First-principles data

| compound | space group | method | incompressibility [GPa] |
|---|---|---|---|
| cubic Ba3InO | No. 221 | MACE-MPA-0 (machine-learned potential) | 32 |